Simulation summary

According to GGA-PBEsol, the (001) facet of Ru5AuGa6 (No. 71) (6.4 Å thick film) has a work function of 4.86 eV.